Q: What does HISS give for a MoPt2Cu(110) slab (#123) (7.8 Å film)?
A: The vacuum work function is 4.88 eV.

Q: What does BLYP give for a (0001) film of Cr3N2 (about 7 Å thick, with O for the outermost N)?
A: The vacuum work function is 4.84 eV.

Task: estimate the BEEF-vdW result for a Ta2CN(11-20) slab (#187) (7.4 Å film).
Answer: vacuum work function 4.68 eV

Task: estimate the DFT-r2SCAN result for the (010) surface of Sc3FeC4 (Immm) (10.8 Å film).
Answer: vacuum work function 4.05 eV

Q: What does DFT-HSE06 give for an Y3Rh2In(110) slab (#123) (4.8 Å film)?
A: The vacuum work function is 3.31 eV.

Task: estimate the DFT-HSE06 result for a LaAu(001) slab (#62) (8.9 Å film).
Answer: vacuum work function 2.73 eV

Q: What does HISS give for a Cl-for-Te substitution (next to 2 Mn and 1 Ti) in a sheet of Ti2MnTe6 (1 in 18) (remark: doubtful)?
A: The vacuum work function is 5.37 eV.

Q: What does r2SCAN+SOC give for a Ca3Mg2Ga(100) slab (#65) (8.0 Å film)?
A: The vacuum work function is 3.16 eV.

Task: estimate the DFT-PBEsol result for a LaRhGa(100) slab (#129) (8.6 Å film).
Answer: vacuum work function 3.32 eV

Q: What does r2SCAN+SOC give for a BaAsF(001) slab (#63) (8.7 Å film)?
A: The vacuum work function is 3.00 eV.

Q: What does MS0 give for a thin (001)-oriented layer of ZrAg4 (about 14 Å thick ({110} on the underlying cubic axes), with Au for the outermost Ag)?
A: The vacuum work function is 4.00 eV.

Task: estimate the vdW-DF3-opt2 result for a 2D sheet of ScSe5 (#63) (2 layers) (remark: doubtful).
Answer: vacuum work function 5.70 eV